Computed values

Crystal & System & Method & Remark & Result \\
\hline
one Ir atom on free-standing monolayer h-BN with a 21.8° tilt boundary of pentagons and heptagons, with N-N bonds & - & RPBE on r2SCAN+rVV10 geometries & the same calculation in r2SCAN+rVV10 missed its lab check; the highest hop lies on one face, not in the crossing & saddle-point energy for permeation relative to the free atom 0.08 eV; energy relative to an adatom on the pristine sheet at the transition state for passing through 0.32 eV \\
Ir (single atom) / free-standing pristine 1L 1T-ZrS2 & - & HSE06+rVV10 on r2SCAN+rVV10 geometries & the same calculation in r2SCAN+rVV10 missed its lab check; may not be converged & saddle-point energy for permeation relative to the free atom -3.05 eV \\
W adatom on freestanding 1H-MoS2 (monolayer) with a triple S-column vacancy around one ring & - & rev-vdW-DF2 on r2SCAN+rVV10 geometries & the same calculation in r2SCAN+rVV10 missed its lab check; may not be converged & saddle-point energy for permeation relative to the free atom -5.79 eV; energy relative to an adatom on the pristine sheet at the transition state for passing through -3.66 eV \\
1T-PtS2 monolayer, free-standing, with adjacent upper-face and lower-face S vacancies at minimum separation and one Fe atom & - & RPBE on r2SCAN+rVV10 geometries & the same calculation in r2SCAN+rVV10 missed its lab check; the empty opening is metastable & saddle-point energy for permeation relative to the free atom -2.76 eV; energy relative to an adatom on the pristine sheet at the transition state for passing through -1.10 eV \\
Mo/GaSe monolayer with one upper-face Se monovacancy (one Mo atom, no substrate) & - & RPBE on r2SCAN+rVV10 geometries & the same calculation in r2SCAN+rVV10 missed its lab check; the top is a crossing of two electronic states & saddle-point energy for permeation relative to the free atom -0.58 eV; energy relative to an adatom on the pristine sheet at the transition state for passing through -0.27 eV \\
Al/GaS monolayer with one upper-face S monovacancy (one Al atom, no substrate) & - & RPBE on r2SCAN+rVV10 geometries & the same calculation in r2SCAN+rVV10 missed its lab check & saddle-point energy for permeation relative to the free atom 0.13 eV; energy relative to an adatom on the pristine sheet at the transition state for passing through 0.72 eV \\
one Au atom on free-standing pristine monolayer InSe & - & RPBE on r2SCAN+rVV10 geometries & the same calculation in r2SCAN+rVV10 missed its lab check; may not be converged & saddle-point energy for permeation relative to the free atom 0.41 eV \\
single O atom on a freestanding h-BN monolayer with one N vacancy & the relaxed defect's two sides differ, and one is called the upper & RPBE-D3(0) on r2SCAN+rVV10 geometries & r2SCAN+rVV10 missed the one such barrier measured; partly strain, at r2SCAN+rVV10's lattice constant & saddle-point energy for passage through the sheet relative to the isolated atom -8.38 eV; energy relative to ½ O2 (at the transition state for passing through) -5.50 eV; energy relative to an adatom on the pristine sheet (at the transition state for passing through) -6.78 eV \\
one Cu atom on suspended monolayer 1H-MoS2 where the two S atoms of one column are both exchanged for O & - & rev-vdW-DF2 on r2SCAN+rVV10 geometries & the same calculation in r2SCAN+rVV10 missed its lab check & saddle-point energy for permeation relative to the free atom 2.72 eV; energy relative to an adatom on the pristine sheet at the transition state for passing through 4.07 eV \\
lone W atom on a substrate-free pristine 1H-WSe2 single layer & - & RPBE on r2SCAN+rVV10 geometries & the same calculation in r2SCAN+rVV10 missed its lab check & saddle-point energy for permeation relative to the free atom -0.23 eV \\
one Sc atom on free-standing graphene with a single C vacancy whose 3 rim atoms are replaced by N & - & r2SCAN+rVV10 & this method missed its lab check; the saddle is unconfirmed; an electronic state is unsure & saddle-point energy for permeation relative to the free atom -3.82 eV; E_f of the penetration transition state (μ_Sc = bulk Sc) 0.38 eV; energy relative to an adatom on the pristine sheet at the transition state for passing through -2.26 eV \\
lone Zr atom on a substrate-free pristine 1H-MoS2 single layer & - & rev-vdW-DF2 on r2SCAN+rVV10 geometries & the same calculation in r2SCAN+rVV10 missed its lab check & saddle-point energy for permeation relative to the free atom -0.72 eV \\
one Mg atom on a free-standing graphene membrane with a F-terminated nanopore made by removing one six-membered ring, with 6 rim atoms bearing one F each & - & HSE06+rVV10 on r2SCAN+rVV10 geometries & the same calculation in r2SCAN+rVV10 missed its lab check & saddle-point energy for permeation relative to the free atom 0.35 eV; energy relative to an adatom on the pristine sheet at the transition state for passing through 0.52 eV \\
one Mg atom on free-standing monolayer h-BN with a 21.8° tilt boundary of pentagons and heptagons, with N-N bonds & - & r2SCAN+rVV10 & this method missed its lab check; the highest hop lies on one face, not in the crossing & saddle-point energy for permeation relative to the free atom 1.54 eV; E_f of the penetration transition state (μ_Mg = bulk Mg) 3.35 eV; energy relative to an adatom on the pristine sheet at the transition state for passing through 1.68 eV \\
one Mo atom on suspended graphene bearing a triple-vacancy defect & - & HSE06+rVV10 on r2SCAN+rVV10 geometries & the same calculation in r2SCAN+rVV10 missed its lab check; may not be converged & saddle-point energy for permeation relative to the free atom -7.59 eV; energy relative to an adatom on the pristine sheet at the transition state for passing through -7.32 eV \\
Hf single atom on pristine InSe monolayer, free-standing & - & RPBE on r2SCAN+rVV10 geometries & the same calculation in r2SCAN+rVV10 missed its lab check; the atom pulls one of the sheet's from its place & saddle-point energy for permeation relative to the free atom -2.90 eV \\
one W atom on free-standing graphene with a trivacancy & - & rev-vdW-DF2 on r2SCAN+rVV10 geometries & the same calculation in r2SCAN+rVV10 missed its lab check; may not be converged & saddle-point energy for permeation relative to the free atom -9.60 eV; energy relative to an adatom on the pristine sheet at the transition state for passing through -8.92 eV \\
Ca/GaSe monolayer with one upper-face Se monovacancy (one Ca atom, no substrate) & - & r2SCAN+rVV10 & this method missed its lab check & saddle-point energy for permeation relative to the free atom -1.79 eV; E_f of the penetration transition state (μ_Ca = bulk Ca) 0.45 eV; energy relative to an adatom on the pristine sheet at the transition state for passing through 0.01 eV \\
single Ta atom on freestanding 1H-WS2 monolayer with two adjacent S vacancies in the top S layer & - & rev-vdW-DF2 on r2SCAN+rVV10 geometries & the same calculation in r2SCAN+rVV10 missed its lab check; the highest hop lies on one face, not in the crossing & saddle-point energy for permeation relative to the free atom -2.08 eV; energy relative to an adatom on the pristine sheet at the transition state for passing through 0.16 eV \\
one Hf atom on free-standing pristine monolayer 1H-MoS2 & - & r2SCAN+rVV10 & this method missed its lab check & saddle-point energy for permeation relative to the free atom -0.31 eV; E_f of the penetration transition state (μ_Hf = bulk Hf) 6.37 eV \\
one Ga atom on a substrate-free 1T-ZrS2 single layer with an isolated S vacancy in the upper atomic plane of S & - & rev-vdW-DF2 on r2SCAN+rVV10 geometries & the same calculation in r2SCAN+rVV10 missed its lab check & saddle-point energy for permeation relative to the free atom 0.00 eV; energy relative to an adatom on the pristine sheet at the transition state for passing through 2.52 eV \\
isolated N atom on a free-standing pristine graphene sheet & - & RPBE-D3(0) on r2SCAN+rVV10 geometries & r2SCAN+rVV10 missed the one such barrier measured; bonds of the sheet break open; partly strain, at r2SCAN+rVV10's lattice constant & saddle-point energy for passage through the sheet relative to the isolated atom 3.56 eV; energy relative to ½ N2 (at the transition state for passing through) 8.59 eV \\
1H-MoS2 monolayer, free-standing, with one top-side S point vacancy and one Ta atom & - & r2SCAN+rVV10 & this method missed its lab check & saddle-point energy for permeation relative to the free atom -2.70 eV; E_f of the penetration transition state (μ_Ta = bulk Ta) 5.61 eV; energy relative to an adatom on the pristine sheet at the transition state for passing through 0.42 eV \\
one Al atom on a free-standing graphene membrane with a F-terminated nanopore made by removing one six-membered ring, with 6 rim atoms bearing one F each & - & r2SCAN+rVV10 & this method missed its lab check & saddle-point energy for permeation relative to the free atom -0.66 eV; E_f of the penetration transition state (μ_Al = bulk Al) 3.08 eV; energy relative to an adatom on the pristine sheet at the transition state for passing through 0.41 eV \\